Computed values

| Formula | Space group | Case | Theory | Remark | Result |
|---|---|---|---|---|---|
| interstitial H near the interface of SiO2 on Si0.75Ge0.25(110) strained to Si | - | 0.4 Å into the amorphous SiO2 from interface 1, bonded to 1 Si at charge +1, bonded to 1 Si at charge -1 | r2SCAN | one site in one model; its rebonding leaves an atom further out short of a bond; the same calculation in HSE06 missed its lab check | transition level above valence band of Si0.75Ge0.25 (+1/-1) 0.25 eV |
| hexagonal WC | P-6m2, hexagonal | WC structure, sheared on the (11-20) plane in the [0001] direction, all other stresses zero | PBEsol | the same calculation in r2SCAN missed its lab check | ideal shear strength (first peak of the true stress) 42.6 GPa |
| amorphous In-Ga oxide (In:Ga = 1:5) | - | O atom (bonded to 3 Ga at 1.83 to 1.96 Å), defect-free, quenched sample 6 | r2SCAN with semicore states | such values missed their lab check; a learned potential made the glass | quadrupole coupling C_Q of ¹⁷O 6.17 MHz |
| bare Ag(111) | - | ordered monolayer of the alcohol C4H10O (R-OH → RO* + ½ H2, R = butyl), 5.56 molecules per nm², 2 per cell | r2SCAN+rVV10 on rev-vdW-DF2 geometries | not checked against measurements | reaction energy per molecule (from the uncoated surface and the gas, negative if favourable) -0.16 eV; work function of the uncoated surface 4.53 eV |
| wurtzite BeO | P63mc | B on Be's site next to interstitial H, charge 0, Cs symmetry, local vibrational mode: the 2nd highest of 3, a bend or wag of H across its bond to B | PBEsol at r2SCAN's lattice | - | harmonic wavenumber 1778 cm-1 |
| RuO4 on the bare copper (100) surface | - | molecular adsorption, coverage 0.99 nm⁻² | r2SCAN+rVV10 | - | net Bader charge on the adsorbate -1.82 e; work function change on adsorption 0.59 eV; magnitude of the adsorbate's Hirshfeld spin moment 0.81 μB |
| a 2-atom Au cluster on monolayer 1T-SnS2 | - | unreacted with the surface | HSE06+D3(BJ)//r2SCAN+rVV10 | the same calculation in r2SCAN+rVV10 missed its lab check | energy of the heaped or upright form less the flat-lying form -0.10 eV |
| amorphous multicomponent oxide with In, Ga and Zn cations in a mole ratio of 2:1:1 | - | In atom (bonded to 5 O at 2.07 to 2.22 Å), quenched structure 8, no defects | LAK on r2SCAN geometries | such values missed their lab check, which had only other elements; a learned potential made the glass | quadrupole coupling C_Q of ¹¹⁵In 168 MHz |
| amorphous Ga-Zn oxide (Ga:Zn = 1:1) | - | Zn atom (neighbours O at 1.93, 1.99 and 2.00 Å; H at 1.70 Å; nearest metal Zn at 2.80 Å; 1.7 Å from the defect) at an O vacancy holding one H (charge 0; as H on metal; the missing O was bonded to 1 Ga and 2 Zn; nearest metals Zn at 1.6 Å, Ga at 1.9 Å, Zn at 1.9 Å, Ga at 3.3 Å and Ga at 3.4 Å) | HSE06 on r2SCAN geometries | a learned potential made the glass; this form is never the stable one in HSE06 | net s spin on the atom (in its PAW sphere) 0.010 electrons; net p spin on the atom (in its PAW sphere) 0.013 electrons; net d spin on the atom (in its PAW sphere) 0.005 electrons |
| hexagonal NbN | P-6m2, hexagonal | indium diffusion by exchange with a vacancy, substituting for N, as a complex with a vacant N site | r2SCAN | - | Bader charge of In (at the transition state) -0.23 e; magnetic moment of In (at the transition state) 0.01 μB; relaxation volume (at the transition state) 21.7 Å³; shortest In-N distance (at the transition state) 2.15 Å; shortest In-Nb distance (at the transition state) 2.40 Å |
| B_i in amorphous TiB2 | - | relaxation started from the biggest holes in the network, averaged over sites | RPBE on r2SCAN geometries | the same calculation in r2SCAN missed its lab check; a learned potential made the glass; the glass settled further at some sites; single hops understate the barrier to diffusion | barrier of the easiest single hop 1.18 eV; solution energy at the easiest hop's saddle (against bulk B) 0.91 eV |
| AlN | - | substitutional calcium on the aluminum site next to substitutional sulfur on the nitrogen site (CaAl–SN), charge +1, spin 1/2, about Cs symmetry, nucleus: Ca with 4 N at 2.16 to 2.47 Å and 1 S at 2.47 Å, part of the defect, 2.18 Å from the atom with the most spin | r2SCAN on HSE06 geometries | - | quadrupole coupling eQVzz/h of ⁴³Ca 3.28 MHz; net spin on the atom (in its Voronoi cell) 0.044 electrons |
| amorphous Ga-Zn oxide (Ga:Zn = 1:5) | - | Zn atom (neighbours O at 1.94, 1.98 and 2.03 Å; H at 1.68 Å; nearest metal Zn at 2.90 Å; 1.68 Å from the defect) at an O vacancy holding two H (charge 0; as two H on metals; the missing O was bonded to 4 Zn; nearest metals Zn at 2.0 Å, Zn at 2.1 Å, Zn at 2.4 Å, Zn at 2.8 Å and Zn at 2.9 Å) | r2SCAN | such values missed their lab check; a learned potential made the glass; includes a lasting rearrangement of the glass | quadrupole coupling C_Q of ⁶⁷Zn -16.3 MHz; field-gradient asymmetry η 0.35 |
| Ta2AlC | P63/mmc | Mo migration by the vacancy mechanism, on Al's site, paired with a vacancy of Al | r2SCAN | not checked against measurements | solute-vacancy binding energy (positive if they attract) -0.06 eV |
| beta-Si3N4 | - | substitutional aluminum on the silicon site next to a nitrogen vacancy (AlSi–VN), 3-fold Si-coordinated N site, mean distance 1.73 Å, total magnetic moment 0 μB for q = +2 and 1 μB for q = +1 | HSE06 | one charge is never the lowest (negative U); such energies were too low in their lab check | vertical emission energy if radiative (electron capture at charge +2) 2.11 eV; vertical photoionization energy (hole release from charge +2) 3.65 eV |
| amorphous indium-zinc oxide (1:5 In:Zn) | - | O atom (bonded to 1 In and 3 Zn; 3.75 Å from the defect) at an O vacancy holding one H (charge +1; as H on metal; the missing O was bonded to 1 In and 3 Zn; nearest metals Zn at 2.0 Å, Zn at 2.2 Å, In at 2.6 Å, Zn at 2.7 Å and Zn at 3.2 Å) | r2SCAN | such values missed their lab check; a learned potential made the glass | quadrupole coupling C_Q of ¹⁷O -2.73 MHz; field-gradient asymmetry η 0.08 |